First-principles data

According to r2SCAN + T-matrix and Boltzmann transport, the point defect In<sub>Al</sub> in cubic AlP (1 × 10²⁰ neutral defects per cubic centimeter) (remark: this method missed its lab check) has a reduction of the lattice thermal conductivity at 300 K of 55 % and an added thermal resistivity at 300 K of 12 m K/kW.

According to ωB97M-V//r2SCAN+rVV10, acetylacetone (enol) adsorbed on 4H-SiC(0001), with one H on each top Si atom (intact molecule, surface coverage 1.02 nm^-2) (remark: not checked against measurements) has an adsorption energy (negative if bound) of -0.52 eV.

According to ωB97M-V/SMD//B3LYP-D4, the Si-N acid hydrolysis step in wet etching of H-rich nitride or polysilazane by aqueous H<sub>3</sub>O⁺ (cluster model SiH(NH<sub>2</sub>)<sub>2</sub>-NHSiH<sub>3</sub>) (microsolvated by 3 extra waters, 1 mol/L etchant, associative route) (remark: this method missed its lab check; probably overstates the barrier, as another protonated group would leave first; another path, with a much lower barrier, may be taken instead; ωB97M-V's Si-N barriers are far below those from measured etch rates) has a gas-phase electronic part of the Gibbs energy barrier at 25 °C of 60.8 kJ/mol, a continuum solvation part of the Gibbs energy barrier at 25 °C of 0.3 kJ/mol, a zero-point part of the Gibbs energy barrier at 25 °C of -9.6 kJ/mol, a thermal enthalpy part of the Gibbs energy barrier at 25 °C of -6.7 kJ/mol and an entropic (-TΔS) part of the Gibbs energy barrier at 25 °C of 14.2 kJ/mol.

At the r2SCAN+rVV10 level, the reaction [S]* + HfCl4 → Cl* + [S]HfCl3* at a full inhibitor layer of benzenethiol (bound by PhSH → C6H5* + S* + ½ H2; 1.9 per nm²) on clean ruthenium (0001) surface (A = 1.57 nm² per cell) (remark: not checked against measurements; the separated products may be too high) shows a reaction energy (from the separated reactants to the separated products) of 4.60 eV.

According to optB88-vdW//rev-vdW-DF2, CH<sub>3</sub>CHCH<sub>2</sub>* on Mo(110) (remark: the same calculation in rev-vdW-DF2 missed its lab check) has an adsorption energy (negative if bound) of -1.62 eV and a formation energy (against CH4(g) and H2(g)) of 1.18 eV.

According to transition-state theory on r2SCAN+rVV10, the reaction GeH4(g) + Cl* → H* + GeH3Cl(g) (exchange with a surface group; the two bonds swap partners) at a surface Si atom on Cl-terminated Si(001)-(2×1) under +3.0% in-plane strain (A = 2.51 nm² per surface cell) (remark: not checked against measurements) has a log10 of the rate of crossing the barrier in s⁻¹ (from the gas at 1 Torr, per free site, 400 °C) of -7.9, a log10 of the rate of crossing the barrier in s⁻¹ (from the gas at 1 Torr, per free site, 600 °C) of -5.3, a log10 of the rate of crossing the barrier in s⁻¹ (from the gas at 1 Torr, per free site, 800 °C) of -3.6 and a log10 of the rate of crossing the barrier in s⁻¹ (from the gas at 1 Torr, per free site, 1000 °C) of -2.4.

At the RPBE-D3//r2SCAN+rVV10 level, Al(NMe2)3 adsorbed on amorphous Al2O3 with 7.2 OH per nm² (coverage 0.90 per nm², reacted: AlC6H19N3 (with H from the surface, on Al and O)) (remark: not checked against measurements; one small patch, and a learned potential made the glass; counts from the monomer, though the vapour can be largely dimers; the surface is metastable, as it has a lower form; other products may be lower) shows a reactive adsorption energy from the gas (negative if exothermic) of -3.09 eV.

According to r2SCAN-D4//ωB97X-D3(BJ), the gas-phase AlCl3 + AlH3 ligand-exchange product complex before dissociation into AlHCl2 and AlH2Cl (singlet state) (remark: not checked against measurements) has an enthalpy at 298 K relative to the separated reactants of -147.0 kJ/mol.

According to PBEsol on rescaled r2SCAN geometries, an unsupported 1.86-nm-thick nanosheet with (100) faces, made of Au [Fm-3m, cubic] (9 monolayers) has a density of states at the Fermi level of 0.282 states/(eV atom).

According to RPBE//r2SCAN+rVV10, the reaction HCl(g) → HCl(surface, split or whole) on Si<sub>0.5</sub>Ge<sub>0.5</sub>(100)-(2×1), one H per dimer atom, with 3.3 HCl nm⁻² adsorbed (surface area of 1.23 nm² per cell) (remark: r2SCAN+rVV10 missed its lab check on metals; a rebuilt layer, which a real surface needn't reach; one random arrangement of the alloy) has a mean reaction energy (from zero up to this coverage) of -0.36 eV and a mean reaction energy (from 2.4 per nm² up to this coverage) of -0.08 eV.

According to r2SCAN+rVV10//rev-vdW-DF2, the H-transfer step from adsorbed AlHF to the Rh(111) surface, AlHF* → AlF* + H* (remark: the same calculation in rev-vdW-DF2 missed its lab check; a bond is so stretched that an adsorbate may be little more than its pieces; the slab's lower magnetic state isn't used) has an activation barrier from the adsorbed reactant of 0.03 eV.

At the RPBE//rev-vdW-DF2 level, the reaction Ta(N(CH3)2)* + H* → Ta* + HN(CH3)2* on Al-terminated Al3Ta(110) (remark: the saddle is only one stage's, and another may be higher; DFT didn't follow the whole path) shows an activation barrier from the separately adsorbed reactants of 1.27 eV.